Formula; Case; Method; Remark; s-channel spin population in the atom's projector augmented-wave sphere [electrons]; p-projected spin density integrated over the atomic PAW sphere [electrons]; Spin-up minus spin-down d occupation in the atom's PAW sphere [electrons]
amorphous InGaZnO4 of low density (4.75 g/cm³); "In atom (neighbours O at 2.06, 2.12, 2.14 and 2.16 Å; nearest metal Zn at 2.89 Å; 1.74 Å from the defect) with the most spin in its sphere at an O vacancy (charge +1; the missing O was bonded to 1 In, 1 Ga and 1 Zn; nearest metals In at 1.7 Å, Zn at 1.9 Å, Ga at 2.7 Å, Zn at 2.9 Å and Zn at 3.6 Å)"; HSE06 on r2SCAN geometries; "a learned potential made the glass; this form is never the stable one in HSE06"; 0.086; 0.072; 0.016